When Al4 Fe3 Mn2 in P-3m1 (at 4 GPa) is calculated with hybrid DFT (HSE06) (remark: doubtful), the DOS near EF (about ±0.2 eV) is 0.191 states/eV per atom, the spin polarisation of the electronic states near the Fermi level is 21.46 % and the maximum local spin moment is 3.444 μB.
We ran r2SCAN+rVV10 on Ga2 Ge2 Te5 in P-3m1 (-1% (0001) biaxial strain) and found that its DOS near EF (about ±0.2 eV) is 0.352 states/eV per atom and its mean in-plane stress (negative in compression) is -0.920 GPa.
We ran LDA (VWN) on AuAg6 in R-3m (at 10 GPa) and found that its DOS near EF (about ±0.2 eV) is 0.268 states/eV per atom.
We ran SG4 on As1 Ba1 Pd2 Sb1 in I4/mmm and found that its DOS near EF (about ±0.2 eV) is 0.456 states/eV per atom.
When Ag3 Bi1 In1 Sn1 in R3 ([0001]–[1-100] shear strain: +1.5%) is calculated with DFT-PBEsol, the DOS near EF (about ±0.2 eV) is 0.362 states/eV per atom.
When Hf2Ru2SiGe3 in Amm2 is calculated with r2SCAN+rVV10, the DOS near EF (about ±0.2 eV) is 0.295 states/eV per atom.
We ran DFT (LDA) on Mg2IrCuO6 in R3 and found that its DOS near EF (about ±0.2 eV) is 0.678 states/eV per atom.
We ran vdW-DF2 on In1 V3 in P4/mmm and found that its DOS near EF (about ±0.2 eV) is 0.813 states/eV per atom, its Fermi-surface average of vF is 2.273 10⁵ m/s, its GH is 57.16 GPa, its Young's modulus E in the Hill approximation is 147.5 GPa, its C11 is 204.4 GPa and its C12 is 77.55 GPa.